First-principles data

| Crystal | Space group | System | Method | Remark | Result |
|---|---|---|---|---|---|
| trigonal yttrium indium aluminum nitride (YInAlN₃) | P3m1 | substitutional Si impurity at the N site (next to 3 Al and 3 Y), 1 of 12 replaced | DFT-r2SCAN | doubtful | total magnetic moment per cell 0.917 Bohr magnetons |
| gallium selenide (GaSe) | - | substitutional Sn impurity at the Ga site in a sheet, 1 of 18 replaced | DFT-PBEsol | doubtful | total magnetic moment per cell 0.500 Bohr magnetons; largest local spin magnetic moment μ_spin 0.051 Bohr magnetons |